{"compound": "cubic BaF2", "space_group": "Fm-3m", "method": "HSE06", "theoretical band gap [eV]": 8.8, "expt.": "band gap 11.0 eV (cubic fluorite)"}
{"compound": "LiGe3SbTe5 (10-14) surface", "space_group": "#160", "method": "r2SCAN+rVV10", "remark": "may be polar", "surface energy [J/m2]": 0.4}